Q: What does r²SCAN give for the Ni₃ZnB₂ (001) surface [C2/m, monoclinic] (Zn-terminated, with Ni beneath)?
A: The surface energy γ is 1.89 J m⁻².

Task: estimate the r²SCAN with HSE06 band edges result for C on P's site in InAlP2 [P-4m2].
Answer: transition level ε(0/−) measured from the VBM 0.06 eV and transition level ε(0/−) measured down from the CBM 2.21 eV

Q: What does r²SCAN+rVV10 give for the (100) Ba$_2$YGaTe$_5$ surface [Cmc2$_1$, No. 36] (terminated by a half layer of Ba$_2$YGaTe$_5$, with Ba$_2$YGaTe$_5$ beneath, from the bulk band edges)?
A: The VBM depth below vacuum is 4.66 eV.

Task: estimate the HSE06 result for H in an interstitial position in sodium metathioborate [R$\bar{3}$c, No. 167].
Answer: transition level ε(+/−) measured from the VBM 1.51 eV and transition level ε(+/−) measured down from the CBM 1.99 eV

Task: estimate the r²SCAN+rVV10 result for the (0001) BaAuSb surface [P6$_3$/mmc, No. 194] (terminated by a half layer of Ba, with AuSb beneath).
Answer: surface energy γ 0.93 J m⁻²

Task: estimate the HSE06 result for Mo migration by the interstitial mechanism in SiC [P63mc] (4H, charge 0) (remark: The lowest form's or the saddle's largest moves, in the smaller cell and then in HSE06, add up to over 0.8 Å, so HSE06's value is less sure; If the spin changes on the way, to 2 unpaired electrons, the barrier in r2SCAN could be as low as 3.34 eV).
Answer: migration barrier in the (0 0 1) plane 3.71 eV

Task: estimate the CCSD(T) embedded in RPA+ result for interstitial Cl diffusion in ordered In$_{0.5}$Ga$_{0.5}$As (ordered zinc-blende, q=+1) (remark: The program warned of gap_may_close; not checked against measurements).
Answer: migration barrier in the (0 0 1) plane 1.20 eV

Q: What does r²SCAN give for the (010) surface of diopside (CaMgSi2O6) [C2/c] (ending in half a plane of O over Ca, from the bulk band edges)?
A: The electron affinity is 1.70 eV.

Q: What does r²SCAN give for the (001) Ba$_2$NiO$_4$ surface [I4/mmm, No. 139] (BaO-terminated, with NiO$_2$ beneath)?
A: The sphere-integrated magnetisation of the outermost nickel atoms is 0.68 Bohr magnetons.

Q: What does r²SCAN with HSE06 band edges give for a vacancy on the Be sublattice in MgBeSe$_2$ [I$\bar{4}$2d, No. 122]?
A: The photoluminescence linewidth at room temperature for recombination of a conduction-band electron with the defect in charge state -1 is 0.39 eV.

Task: estimate the r²SCAN result for the (110) wurtzite-stannite Cu$_2$MnSiSe$_4$ surface (MnSe-terminated, with CuSe beneath).
Answer: sphere-integrated magnetisation of the outermost manganese atoms 4.24 Bohr magnetons

Q: What does r²SCAN+rVV10 give for Rb₂AgAlAs₂ [Ibam, orthorhombic]?
A: The volume per atom is 26.5 A^3/atom.

Q: What does r²SCAN give for the (101) Y$_3$C$_4$ surface [P4/mnc, No. 128] (C-terminated, with C beneath)?
A: The WF is 3.44 eV.

Task: estimate the r²SCAN with HSE06 band edges result for H in an interstitial position in Cs$_3$LiTi$_7$O$_{16}$ [P1, No. 1].
Answer: unpaired electron count at charge +1 0.00, unpaired electron count at charge 0 1 and unpaired electron count at charge -1 0.00

Task: estimate the r²SCAN with HSE06 band edges result for a Cl-on-O substitution in monoclinic zinc tungstate (4g (0.24, 0.12, 0.6)).
Answer: full width at half maximum of the emission band at room temperature for hole capture at charge 0 0.60 eV

Q: What does r²SCAN+rVV10 give for the (001) InSb$_2$S$_4$F surface [C2/m, No. 12] (SbS-terminated, with S beneath and, on the other side, S-terminated, with In beneath)?
A: The mean surface energy γ is 0.33 J m⁻² and the half the trace of the mean surface stress tensor (tensile positive) is 0.2 N/m.

Task: estimate the r²SCAN result for a (001) slab of BaBiO(BO$_3$) [Pnma, No. 62] (Ba-terminated, with 2 O beneath).
Answer: mean in-plane tensile surface stress 0.2 N/m

Q: What does r²SCAN give for the (110) MgAl$_2$SiN$_4$ surface [I$\bar{4}$2m, No. 121] (MgSiN$_2$-terminated, with N beneath, from the bulk band edges)?
A: The electron affinity is 1.90 eV.

Task: estimate the r²SCAN result for the (10-11) surface of RhBO3 [R-3c] (ending in half a plane of BO over O, from the bulk band edges).
Answer: VBM depth below vacuum 6.27 eV

Task: estimate the HSE06 result for S on O's site next to Ti on Ga's site in beta-Ga2O3 [C2/m].
Answer: pairing energy (positive means attraction) for Fermi level in the middle of the gap -0.32 eV, pairing energy (positive means attraction) for Fermi level at the conduction band minimum -0.18 eV and pairing energy (positive means attraction) for neutral pair from neutral constituents -0.18 eV

Q: What does r²SCAN with HSE06 band edges give for H in an interstitial position in Cd$_4$Al$_6$MoO$_{16}$ [I$\bar{4}$3m, No. 217] (optimal growth conditions for forming the defect)?
A: The midgap formation energy is -0.25 eV.

Q: What does r²SCAN+U give for a neutral O vacancy in YVO3 [Pnma] (site 8d at 0.19 0.56 0.69, O-rich)?
A: The formation enthalpy is 6.39 eV.

Q: What does HSE06 give for a Mg antisite on the Ag site in AgMg$_2$AlTe$_4$ [I$\bar{4}$2m, No. 121] (remark: further charges may be stable)?
A: The transition level ε(+/0) measured from the VBM is 2.64 eV and the transition level ε(+/0) measured down from the CBM is 0.04 eV.

Q: What does r²SCAN with HSE06 band edges give for a Ga antisite on the Ag site in Ag$_2$GaAlS$_4$ [I$\bar{4}$, No. 82] (2a (0, 0, 0)) (remark: further charges may be stable)?
A: The transition level ε(2+/+) measured from the VBM is 1.43 eV, the transition level ε(2+/+) measured down from the CBM is 1.28 eV, the transition level ε(+/0) measured from the VBM is 1.51 eV and the transition level ε(+/0) measured down from the CBM is 1.20 eV.